Crystal & Symmetry & System & Functional & Remark & Initial-state O 1s BE shift vs. pristine bulk (one atom, 3.3 Å from defect center) [eV] & Initial-state O 1s BE shift vs. pristine bulk (one atom, 3.8 Å from defect center) [eV] & Initial-state O 1s BE shift vs. pristine bulk (one atom, 4.0 Å from defect center) [eV] & Initial-state O 1s BE shift vs. pristine bulk (one atom, 4.1 Å from defect center) [eV] & Initial-state O 1s BE shift vs. pristine bulk (one atom, 4.4 Å from defect center) [eV] & Initial-state O 1s BE shift vs. pristine bulk (one atom, 5.1 Å from defect center) [eV] \\
\hline
monoclinic HfO2 & P2_1/c & pair made of a native oxygen interstitial and a silicon dopant on a hafnium site (O_i–Si_Hf), -2 charge state, on the oxygen site with 3 hafnium neighbors between 2.04 and 2.14 Å & r2SCAN meta-GGA & such values missed their lab check & -1.09 & -0.82 & 0.15 & -0.62 & 0.22 & 0.20 \\